DFT results

formula & case & functional & remark & reaction energy (each species adsorbed separately) [eV] \\
\hline
HI(ads) → H(ads) + I(ads) on Rh(111) at 7.0 nm⁻² Cl precoverage & slab cell with a surface area of 1.01 nm² & RPBE//rev-vdW-DF2 & not checked against measurements; an adsorbed state may be short-lived & -0.87 \\
N2H4* dissociation to NH2NH* + H* on F/Ir(211) with 12.8 F atoms/nm² & slab cell with a surface area of 1.09 nm² & RPBE//rev-vdW-DF2 & not checked against measurements; the layer rearranges into a higher form than its reference, and a lower one may exist & 0.75 \\